Formula & Space group & System & Theory & Remark & Surface formation energy [J/m2] \\
\hline
(100) Al$_{3}$PAs$_{2}$ surface & Cmc2$_{1}$, orthorhombic & slab thickness = 11.9 Å & PBEsol & - & 0.76 \\
(10$\bar{1}$0) Ca$_{3}$AuIn$_{3}$Ge$_{2}$ surface & P$\bar{6}$2m, hexagonal & slab thickness = 12.7 Å & PET-OMat-S (machine-learned potential) & - & 0.73 \\
(100) Pt$_{2}$AgGa$_{2}$ surface & P4/mbm, tetragonal & slab thickness = 7.4 Å & r²SCAN & - & 1.46 \\
(001) LuNiAl$_{2}$ surface & Cmcm, orthorhombic & slab thickness = 6.8 Å & MACE-MPA-0 (machine-learned potential) & - & 1.65 \\
(100) Ti$_{2}$In$_{5}$ surface & P4/mbm, tetragonal & slab thickness = 14.9 Å & r2SCAN+rVV10 & - & 1.45 \\
(100) Cr$_{4}$Ru surface & I4/m, tetragonal & slab thickness = 12.8 Å & rev-vdW-DF2 & doubtful: it includes the strain energy of another functional's geometry & 3.26 \\
Ta4Ru5Zn & P4/mmm & (110) surface, 4.5 Å film & r2SCAN+SOC & doubtful: it includes the strain energy of another functional's geometry & 2.27 \\
(100) Cs$_{2}$GeCl$_{5}$Br surface & I4mm, tetragonal & slab thickness = 14.7 Å & MACE-MPA-0 (machine-learned potential) & - & 0.10 \\
(010) Ta$_{3}$W$_{2}$Mo$_{3}$ surface & Immm, orthorhombic & slab thickness = 9.0 Å & HSE06 & doubtful: it includes the strain energy of another functional's geometry & 3.23 \\
TbPd2Sn & Fm-3m & (110) surface, 9.5 Å film & PBEsol & - & 1.06 \\
YSc4N5 & C2/m & (100) surface, 18.6 Å film & PBEsol & - & 3.07 \\
(001) YCoGe$_{2}$ surface & Cmcm, orthorhombic & slab thickness = 8.2 Å & HSE06 & doubtful: it includes the strain energy of another functional's geometry & 1.29 \\
(010) LuH$_{2}$O$_{2}$Cl surface & P2$_{1}$/m, monoclinic & slab thickness = 5.2 Å & HSE06 & - & 0.49 \\
Sc2Ir3Ga & P-3m1 & (10-10) surface, 3.8 Å film & HSE06 & doubtful: it includes the strain energy of another functional's geometry & 2.29 \\
Sc5S2 & C2/c & (001) surface, 15.5 Å film & PBEsol & - & 1.36 \\
(10$\bar{1}$0) HfNi$_{3}$Zn$_{2}$ surface & P$\bar{3}$m1, trigonal & slab thickness = 3.6 Å & PBEsol & - & 2.01 \\